First-principles data

crystal, space group, case, method, remark, result
Al2CS, "P-4m2, No. 115", -, PBEsol, -, elastic Debye temperature 666.5 K
Pb5SnS5Te, "P3m1, No. 156", "-3% (11-20) biaxial strain, out-of-plane dimension fixed", rVV10, without LO-TO splitting, highest zone-center phonon frequency 241 cm-1